Computed values

[a search for surface states (r2SCAN)] AlSiCN (Pmc21) (remark: may differ on a face or cut of like energy): calculated part of the gap that surface states fill = 1.31 eV, calculated reach of filled surface states into the gap = 0.13 eV, calculated reach of empty surface states into the gap = 1.19 eV
[a search for surface states (r2SCAN)] Mg2SiO4 (R-3): calculated part of the gap that surface states fill = 0.63 eV, calculated reach of filled surface states into the gap = 0.55 eV, calculated reach of empty surface states into the gap = 0.08 eV
[a search for surface states (r2SCAN+rVV10)] Mg6SbAsN2 (Fm-3m): calculated part of the gap that surface states fill = 0.39 eV, calculated reach of filled surface states into the gap = 0.00 eV, calculated reach of empty surface states into the gap = 0.39 eV
[a search for surface states (r2SCAN)] BeSi4O9 (C2) (remark: may differ on a face or cut of like energy; a learned potential puts a cut that couldn't be used 0.95 J/m² lower): calculated part of the gap that surface states fill = 4.20 eV, calculated reach of filled surface states into the gap = 2.91 eV, calculated reach of empty surface states into the gap = 1.29 eV
[a search for surface states (r2SCAN+rVV10)] CdZnBe2Te4 (I-4): calculated part of the gap that surface states fill = 0.10 eV, calculated reach of filled surface states into the gap = 0.00 eV, calculated reach of empty surface states into the gap = 0.10 eV
[a search for surface states (r2SCAN+rVV10)] MgZnBe2Se3S (Pm) (remark: may differ on a face or cut of like energy): calculated part of the gap that surface states fill = 0.34 eV, calculated reach of filled surface states into the gap = 0.17 eV, calculated reach of empty surface states into the gap = 0.17 eV
[a search for surface states (r2SCAN+rVV10)] Ag2Cu2MgCdSi2Te8 (P1): calculated part of the gap that surface states fill = 0.03 eV, calculated reach of filled surface states into the gap = 0.02 eV, calculated reach of empty surface states into the gap = 0.01 eV
[a search for surface states (r2SCAN+rVV10)] SrMgSbCl (R-3m): calculated part of the gap that surface states fill = 0.00 eV, calculated reach of filled surface states into the gap = 0.00 eV, calculated reach of empty surface states into the gap = 0.00 eV
[a search for surface states (r2SCAN)] ordered In0.5Al0.5P (I-42d) (remark: may differ on a face or cut of like energy): calculated part of the gap that surface states fill = 0.32 eV, calculated reach of filled surface states into the gap = 0.00 eV, calculated reach of empty surface states into the gap = 0.32 eV
[a search for surface states (r2SCAN)] ordered In0.6Al0.4P (Imm2) (remark: may differ on a face or cut of like energy): calculated part of the gap that surface states fill = 0.28 eV, calculated reach of filled surface states into the gap = 0.00 eV, calculated reach of empty surface states into the gap = 0.28 eV
[a search for surface states (r2SCAN)] InPO4 (Pnma), face: (1 2 1) (remark: may differ on a face or cut of like energy): calculated part of the gap that surface states fill = 0.92 eV, calculated reach of filled surface states into the gap = 0.57 eV, calculated reach of empty surface states into the gap = 0.35 eV
[a search for surface states (r2SCAN)] Sn(SO4)2 (P21/c), face: (0 1 1): calculated part of the gap that surface states fill = 2.10 eV, calculated reach of filled surface states into the gap = 1.72 eV, calculated reach of empty surface states into the gap = 0.37 eV
[a search for surface states (r2SCAN+rVV10)] Si2O3Cl2 (I-42d): calculated part of the gap that surface states fill = 0.07 eV, calculated reach of filled surface states into the gap = 0.07 eV, calculated reach of empty surface states into the gap = 0.00 eV
[a search for surface states (r2SCAN+rVV10)] Be3TeSe2 (Cmc21) (remark: may differ on a face or cut of like energy): calculated part of the gap that surface states fill = 0.24 eV, calculated reach of filled surface states into the gap = 0.00 eV, calculated reach of empty surface states into the gap = 0.24 eV
[a search for surface states (r2SCAN)] CuAlTeS (I212121): calculated part of the gap that surface states fill = 0.00 eV, calculated reach of filled surface states into the gap = 0.00 eV, calculated reach of empty surface states into the gap = 0.00 eV
[a search for surface states (r2SCAN)] Ag4SnGe3P4H12I8Br4 (P1): calculated part of the gap that surface states fill = 0.00 eV, calculated reach of filled surface states into the gap = 0.00 eV, calculated reach of empty surface states into the gap = 0.00 eV